First-principles data

With transition-state theory on ωB97M-V//r²SCAN+rVV10, we obtain for the reaction benzotriazole → C6H4N3* + H* (by N-H scission, opening one of the surface's Si-O bonds) on methyl-terminated amorphous SiO2 with residual OH (2.8 Si-CH3 and 1.4 OH per nm²), a model of SiOCH (1.45 nm² periodic slab, gas held at 10 Pa) (remark: r2SCAN+rVV10 missed its lab check on sticking probabilities; one patch of a glass that a learned potential made; the product can fall back, so it assumes a further step that takes 1 s; the slab may have a lower form; with estimated vibrations) a lg(r_net / s⁻¹) per site, competing pathways excluded, T = 150 °C of -24.6, a lg(r_net / s⁻¹) per site, competing pathways excluded, T = 250 °C of -22.7, a lg(r_net / s⁻¹) per site, competing pathways excluded, T = 350 °C of -21.5 and a lg(r_net / s⁻¹) per site, competing pathways excluded, T = 450 °C of -20.6.